Calculated properties

| crystal | space group | system | functional | remark | result |
|---|---|---|---|---|---|
| PtAl2 | Fm-3m | off-center N on Pt's site | RPBE | not checked against measurements | defect formation energy relative to the lowest-energy N site at the Pt-rich limit where a native defect becomes spontaneous 0.00 eV; defect formation energy relative to the lowest-energy N site at the Al-rich limit where a native defect becomes spontaneous 0.00 eV; formation energy relative to the most stable N site, at the midpoint of the chemical potential range 0.00 eV |
| Ba-substituted m-phase Hf0.5Zr0.5O2 (P21/c) with a Ba cation fraction of 3.12% and a compensating O-vacancy fraction of 1.56% | - | εxx = εyy = 0% referred to the polar phase's (001) plane, this phase's own lowest-energy orientation, one SQS realization, Zr16Hf15BaO63 | HSE06 on r2SCAN+rVV10 geometries | not checked against measurements | calculated VBM–CBM gap (counting any defect levels) 5.4 eV |
| zinc-blende gallium(III) phosphide | - | P interstitial, Cs-symmetric defect, net charge +1 | PBEsol at r2SCAN's lattice | further local modes may be missing | average distance between the defect P atom and 2 neighboring P atoms (64-site supercell, single k-point) 2.206 Å |
| diamond-cubic germanium | Fd-3m | single vacancy, spin magnetic moments of 2 and 1 μB in charge states -2 and -3, respectively | HSE06 hybrid DFT | the spin is unsure | (-2/-3) CTL above the VBM 0.59 eV; (-2/-3) CTL below the CBM 0.20 eV |
| otherwise H-terminated Si(110) | - | loss peak (mostly the symmetric Si-H stretch of SiH2 bonded to C and Si) in the infrared difference spectrum (after less before, reacting groups only, field normal to the surface, 20 cm-1 line width) of the step SiH2CH3* → SiH* + CH4(g) (at two bonded surface atoms (Si-SiH2CH3 and Si-H)), supercell cross-section 1.3 nm² | r2SCAN+rVV10 | the product may have lower forms | harmonic normal-mode frequency 2199 cm⁻¹ |
| electron-induced dipolar dissociation of gaseous CCl2Br2 into Cl⁻ and CClBr2⁺ | - | - | ωB97M-V//ωB97X-D3(BJ) | not checked against measurements | thermochemical threshold Eth(0 K) 7.19 eV |
| OH on fluorinated bixbyite In2O3(111) (3.4 bridging F/nm²) | - | 0.56 intact molecules per nm² | r2SCAN+rVV10 | - | Bader net charge on the adsorbed molecule or its fragments -0.39 e; vacuum-level change caused by the adsorbate -0.04 eV; adsorbate spin magnetic moment from Hirshfeld partitioning (absolute value) 0.44 μB |
| C | Fd-3m | Al on C's site, charge -1 | r2SCAN meta-GGA | such values missed their lab check | initial-state C 1s core-level shift (CLS) in binding energy vs. pristine bulk, mean over 4 atoms 1.8 Å from the defect centre -3.22 eV; initial-state C 1s core-level shift (CLS) in binding energy vs. pristine bulk, mean over 11 atoms 2.6 Å from the defect centre -0.83 eV |
| an isolated pair of neutral Ta and Ir atoms | - | lowest electronic state found, positive if the Ir end is positive | scalar-relativistic r2SCAN | - | electric dipole moment μ(r = 0.45 Å) -1.20 D; electric dipole moment μ(r = 0.5 Å) -1.48 D; electric dipole moment μ(r = 0.6 Å) -1.43 D; electric dipole moment μ(r = 0.7 Å) 0.63 D; electric dipole moment μ(r = 0.8 Å) -1.84 D; electric dipole moment μ(r = 0.9 Å) -2.81 D |
| B4 zinc(II) oxide | - | N-on-O substitution next to a vacancy on the O sublattice, charge +2, spin 1/2, about Cs symmetry, nucleus: O with 4 Zn at 1.96 to 2.00 Å, 3.17 Å from the atom with the most spin, mean of 2 alike | r2SCAN on HSE06 geometries | - | e²qQ/h for ¹⁷O -0.91 MHz; spin density integrated over the atom's Voronoi cell 0.054 electrons |
| amorphous In-Ga-Zn oxide (In:Ga:Zn = 2:1:2) | - | O atom (neighbours Ga at 1.86 Å (which has 4 O), Zn at 2.04 Å (4 O), In at 2.21 Å (5 O), In at 2.61 Å (4 O); 4.44 Å from the defect) at an O vacancy holding one H (charge 0; as H on metal; the missing O was bonded to 1 In, 1 Ga and 1 Zn; nearest metals Ga at 1.8 Å, Zn at 1.9 Å, In at 2.7 Å, Zn at 3.0 Å and Zn at 3.3 Å) | r2SCAN meta-GGA | a learned potential made the glass; it may ionize in a larger cell; this form is never the stable one in HSE06 | atomic s spin population ρs in the PAW sphere 0.012 electrons; spin-up minus spin-down p occupancy of the atom's PAW sphere 0.036 electrons |
| pseudomorphic Os film on the bare Ti-terminated TiN(111) surface | - | - | rev-vdW-DF2 | the same calculation in r2SCAN+rVV10 missed its lab check on wetting; the slab's magnetism may be an artefact | formation energy per atom of monolayer 1 relative to the unstrained bulk metal (negative = wetting) 0.15 eV; incremental formation energy per atom of layer 2 vs. unstrained bulk metal 0.84 eV; incremental formation energy per atom of layer 3 vs. unstrained bulk metal 0.32 eV; surface energy change Δγ at 1 ML, with the film metal referenced to its bulk 0.30 J m⁻²; binding energy per atom of the first monolayer relative to free atoms (positive = bound) 8.57 eV |
| bare monoclinic HfO2(-111) | - | etch step F2(g) → F (on 1 Hf) + F (on 2 Hf) (F2 breaking its F-F bond), 1.31 nm² cell | r2SCAN+rVV10 | other bonds change too | ZPE(product) − ZPE(separated reactants) 0.04 eV |
| LiIrGa2 | Fm-3m | - | r2SCAN with spin–orbit coupling | not checked against measurements | combined area of the spin-up and spin-down Fermi surfaces 35.2 Å⁻²; Fermi velocity averaged over the Fermi surface 8.99 ×10⁵ m/s; electronic density of states at the Fermi energy, N(EF) 0.361 states/(eV atom) |
| reaction WH2(Cp)* → WH(Cp)* + H* on W(110) | - | - | harmonic transition-state theory on rev-vdW-DF2 | this method missed its lab check on barriers | log10(kf/s⁻¹) at 200 °C 11.3; log10(kf/s⁻¹) at 300 °C 11.6; log10(kf/s⁻¹) at 400 °C 11.8; 300 °C reverse rate constant per site at unit coverages, log10(k/s⁻¹) 10.2 |
| amorphous InGaZnO4 of low density (5.24 g/cm³) | - | O atom (bonded to 1 In, 1 Ga and 1 Zn; 2.96 Å from the defect) at interstitial H (charge -1; as H on metal; nearest metals Zn at 1.6 Å, Zn at 1.7 Å, In at 3.3 Å, Zn at 3.4 Å and Zn at 3.4 Å) | r2SCAN meta-GGA | not checked against measurements; a learned potential made the glass; usually not the lowest form at this charge; without the cell's charged background, about 0.2 eV higher per unit of positive charge; with the core hole its sign may differ | initial-state O 1s core-level shift (CLS) from the mean O binding energy in the defect-free film 0.36 eV; initial-state O 1s core-level shift (CLS) from the same atom's binding energy in the pristine structure -0.09 eV |
| a 3-atom Ir cluster on α-cristobalite SiO2(101) with 2.4 OSiMe3 and 2.4 OH per nm² | - | - | r2SCAN+rVV10 | this method missed its lab check; reactions weren't searched for, so a lower one may exist | energy of the surface-bond-breaking configuration relative to the lowest-energy intact configuration -1.53 eV |
| gaseous NiCp⁻ | - | triplet, anion of: (cyclopentadienyl)nickel | ωB97X-D3(BJ) | a ground state's spin is unsure | Hirshfeld charge on Ni -0.37 e; net Hirshfeld charge on the C₅H₅ ligand -0.63 e; Hirshfeld Nα − Nβ for the Ni atom 1.79; cyclopentadienyl ligand spin population from Hirshfeld analysis 0.21 |
| non-crystalline In-Ga oxide of metal composition In:Ga = 1:5 | - | Ga atom (neighbours O at 1.80, 1.85 and 1.87 Å; nearest metal Ga at 2.90 Å; 1.66 Å from the defect) at an O vacancy (charge +1; the missing O was bonded to 3 Ga; nearest metals Ga at 1.7 Å, Ga at 1.9 Å, Ga at 2.2 Å, Ga at 3.4 Å and Ga at 3.5 Å) | LAK on r2SCAN geometries | a learned potential made the glass; this form is never the stable one in HSE06 | atomic s spin population ρs in the PAW sphere 0.049 electrons; spin-up minus spin-down p occupancy of the atom's PAW sphere 0.069 electrons; atomic d spin population ρd within the PAW radius 0.014 electrons |
| the fcc Cu(111) / Zr-terminated CuAl2-type Zr2Si(110) junction | - | listed from the bottom up, matched at 13:3 surface cells, strained by up to 1.4%, each crystal's close-packed rows turned from the last one's by 11° | r2SCAN meta-GGA | this method missed its lab check; an idealized interface | work of adhesion of Zr2Si on Cu 2.99 J m⁻² |
| the fcc Cu(111) / bcc Mo(110) junction | - | listed from the bottom up, matched at 11:9 surface cells, strained by up to 1%, each crystal's close-packed rows turned from the last one's by 5° | r2SCAN + Landauer transport | this method missed its lab check; an idealized interface | RA product 1.41 fΩ m²; ⟨R⟩ for electrons impinging from the bottom Cu lead 60.6 %; mean probability of electron backscattering into the upper Mo for incidence from that side 63.1 %; Landauer conductance per unit area 0.4374 ×10¹⁵ S/m² |
| *CH2CHCHCH2 + *O → *CH2CHCHCH + *OH on Ru(0001) | - | - | rev-vdW-DF2 | not checked against measurements | ΔEr (each adsorbed species calculated separately) 0.42 eV |
| layer of atomic F on the Mo(110) surface | - | 5.3 fluorine atoms per square nanometer | r2SCAN+rVV10 on rescaled rev-vdW-DF2 geometries | the same calculation in rev-vdW-DF2 missed its lab check on pure metals | mean adsorption energy per F atom (F taken from gaseous HF minus ½ H2, negative if exothermic) -1.60 eV |
| the gas-phase dissociative ionization e⁻ + TiClBr2 → TiBr2 + Cl⁺ + 2 e⁻ | - | - | ωB97M-V//ωB97X-D3(BJ) | not checked against measurements | thermochemical threshold Eth(0 K) 17.29 eV |
| AlN(10-10) with NH2 and H coadsorbed one per site on all first-layer Al and N atoms respectively | - | band of the Al-N stretch of NH bonded to Al and Hf (mixed with the motion of the slab's own bonds; one mode per cell) at the reacting site after the step N-H* + Hf(NMe2)4 → N-Hf(NMe2)3* + HNMe2, supercell cross-section 0.9 nm² | rev-vdW-DF2 | not checked against measurements; the product may have lower forms | IR intensity per cell from the dynamic dipole normal to the surface 51 km/mol |
| hydroxylated monoclinic ZrO2(-111), with 4.5 bridging OH per nm², carrying the product of MoCl5 → MoCl4* + Cl* | - | reaction MoCl4* + H2 → MoHCl3* + HCl, simulation cell cross-section 1.33 nm² | r2SCAN+rVV10 | not checked against measurements; an unconfirmed saddle; the precursor's own reaction is doubtful; the reference surface relaxed to a lower form | ETS − EIS, with the adsorbed state as initial state (IS) 1.45 eV; ΔETS (vs. separated reactants) 1.33 eV |
| aqueous [TiO(C3H2O4)(H2O)3] | - | distorted octahedral, singlet, ligand bound by 2 carboxyl O; ligand, in any protonation state: malonate | ωB97M-V/SMD//B3LYP-D4 with no outer waters | - | HOMO eigenvalue -10.166 eV; ε_LUMO (orbital may be diffuse) 0.431 eV; solvation energy ΔE_solv in implicit solvent -258.3 kJ mol⁻¹; molecular dipole moment 18.73 D |
| a-Al2O3 (7.2 OH/nm²) | - | reaction O-H* + InCp → O-In* + CpH (InCp = (cyclopentadienyl)indium), supercell area 1.11 nm², p_gas = 10 Pa | transition-state theory on rev-vdW-DF2//r2SCAN+rVV10 | this method missed its lab check on sticking probabilities; one patch of a glass that a learned potential made; the slab has a lower form | log10 of the rate constant of the reverse reaction in s⁻¹ at 250 °C 7.1; log10 of the reactive sticking probability at 250 °C -3.0 |
| gas-phase dissociative electron attachment e⁻ + ZrCp(NH2) → ZrCp + NH2⁻ | - | - | PBE0-D3(BJ)//ωB97X-D3(BJ) | not checked against measurements; a ground state's spin is unsure | thermochemical threshold Eth(0 K) 3.68 eV |
| gas-phase reaction ZrCl2(NH2)2 → ZrCl2(NH2) + NH2 | - | - | CCSD(T)//PBE0-D3(BJ) | not checked against measurements | reaction enthalpy for bond cleavage at 298 K 411.0 kJ mol⁻¹ |
| 4H-carborundum | - | F-on-C substitution next to interstitial N, 4H polytype, charge +1, spin 1/2, on the hexagonal site of C, about Cs symmetry, nucleus: Si with 3 C at 1.85 to 1.89 Å and 1 N at 1.86 Å, 1.86 Å from the atom with the most spin, mean of 2 alike | r2SCAN on HSE06 geometries | a lower, rearranged state exists; the isotropic part lacks core polarization | ²⁹Si Fermi contact term 2.05 MHz; A_dip(²⁹Si) (A∥ = A_iso + 2A_dip) -0.65 MHz |
| capacitor stack at 0 V (film: wurtzite AlN (0001), both electrodes: Ti (0001)) | - | 8 cation planes thick, hcp Ti strained to fit the film, single domain | self-consistent HSE06 on r2SCAN+rVV10 geometries | the same calculation in HSE06 missed its lab check; the electrode is strained by up to 5.9%; an interface reacted; a hybrid is unreliable in the metal | electron barrier height for polarization directed away from the interface 2.37 eV; n-type Schottky barrier with polarisation pointing towards the interface 3.49 eV; p-type SBH (polarization away from the interface) 3.33 eV; p-type SBH (polarization into the interface) 2.21 eV |